Simulation summary

[HISS + one-dimensional multiphonon theory with HSE06 coupling] monoclinic HfO2, defect pair of a Ti substitutional on Hf and a Mg substitutional on Hf, net magnetization 0 μB (q = 0), 1 μB (q = -1), metastable geometry for q = -1 (remark: one charge is never the lowest (negative U); such values missed their lab check badly, and real capture can be far faster): electron-capture cross section of the 0 charge state at 300 K, direct multiphonon process = 8.6e-19 cm²
[HSE06 + one-dimensional multiphonon theory] 4H-SiC (P6_3mc, No. 186), defect pair of a Mg substitutional on Si and a B substitutional on C, C(h) and Si(h) sites, total moment 0 μB at q = +3 and 1 μB at q = +2, metastable geometry at q = +2 (remark: it has rearranged away from the named sites; the same atoms are lower as another defect; one charge is never the lowest (negative U); from an extrapolated curve; other routes probably dominate; such values missed their lab check badly, and real capture can be far faster): electron-capture cross section of the +3 charge state at 300 K, direct multiphonon process = 2.8e-20 cm², electron-capture cross section of the +3 charge state at 150 K, direct multiphonon process = 1.6e-20 cm², electron-capture cross section of the +3 charge state at 450 K, direct multiphonon process = 9e-20 cm², direct multiphonon rate coefficient for electron capture at T = 300 K into the defect with initial charge q = +3 = 5.4e-13 cm³/s, apparent activation energy for thermally activated electron capture, from σn(T) near 300 K, capture at charge +3 = 0.05 eV
[HSE06 + one-dimensional multiphonon theory] rutile TiO2 (P4_2/mnm, No. 136), Rh substitutional on Ti, spin moment 2 μB at q = +1, 1 μB at q = 0, metastable structure at q = +1 and 0 (remark: depends on the cell's size; the host also self-traps holes; other routes probably dominate; such values missed their lab check badly, and real capture can be far faster): direct multiphonon hole capture cross-section at 300 K, charge state 0 = 6.3e-17 cm², direct multiphonon hole capture cross-section at 150 K, charge state 0 = 8.9e-17 cm², direct multiphonon hole capture cross-section at 450 K, charge state 0 = 5e-17 cm², nonradiative hole capture coefficient at 300 K, direct multiphonon emission, for a centre initially in charge state 0 = 4.6e-10 cm³/s, Ea(σp) near 300 K, q = 0 before capture = -0.01 eV
[HSE06 + one-dimensional multiphonon theory] cubic GaAs, defect pair of a vacancy on the As sublattice and a Se substitutional on As, net magnetization 1 μB (q = -1), 0 μB (q = -2), metastable geometry for q = -1 (remark: one charge is never the lowest (negative U); the same atoms are lower as another defect; it has rearranged away from the named sites; other routes probably dominate; depends on where the coupling is taken; such values missed their lab check badly, and real capture can be far faster): electron-capture cross section of the -1 charge state at 300 K, direct multiphonon process = 1e-23 cm², electron-capture cross section of the -1 charge state at 450 K, direct multiphonon process = 8.9e-23 cm², direct multiphonon rate coefficient for electron capture at T = 300 K into the defect with initial charge q = -1 = 4.9e-16 cm³/s, apparent activation energy for thermally activated electron capture, from σn(T) near 300 K, capture at charge -1 = 0.16 eV
[r2SCAN + one-dimensional multiphonon theory with HSE06 coupling] InGaZnO4 (P2/m), Al on Zn's site next to a vacancy of In, with its cations ordered, on the In site with 6 O neighbours at a mean 2.19 Å, net spin 1 μB at charge -1 and 0 μB at charge -2 (remark: from an extrapolated curve; near or past the s-wave limit, so it only shows fast capture; such values missed their lab check badly, and real capture can be far faster): direct multiphonon hole capture cross-section at 300 K, charge state -2 = 8.7e-14 cm²
[HSE06 + one-dimensional multiphonon theory] ordered Hf0.5Zr0.5O2 (Pc, No. 7), Cr substitutional on Hf, spin-polarized, total moment 1 μB at charge state +1 and 2 μB at charge state 0 (remark: the host also self-traps holes; such values missed their lab check badly, and real capture can be far faster): direct multiphonon hole capture cross-section at 300 K, charge state 0 = 6.6e-16 cm², direct multiphonon hole capture cross-section at 150 K, charge state 0 = 1.1e-15 cm², direct multiphonon hole capture cross-section at 450 K, charge state 0 = 4.7e-16 cm², nonradiative hole capture coefficient at 300 K, direct multiphonon emission, for a centre initially in charge state 0 = 4.8e-09 cm³/s, Ea(σp) near 300 K, q = 0 before capture = -0.02 eV
[HSE06 + one-dimensional multiphonon theory] baddeleyite (ZrO2), Au substitutional on Zr, net magnetization 1 μB (q = -2), 0 μB (q = -3), metastable geometry for q = -2 (remark: it has rearranged away from the named sites; one vibration describes it poorly; the host also self-traps holes; other routes probably dominate; depends on where the coupling is taken; such values missed their lab check badly, and real capture can be far faster): direct multiphonon hole capture cross-section at 300 K, charge state -3 = 1.2e-17 cm², direct multiphonon hole capture cross-section at 150 K, charge state -3 = 8.7e-18 cm², direct multiphonon hole capture cross-section at 450 K, charge state -3 = 3e-17 cm², nonradiative hole capture coefficient at 300 K, direct multiphonon emission, for a centre initially in charge state -3 = 7.6e-11 cm³/s, Ea(σp) near 300 K, q = -3 before capture = 0.04 eV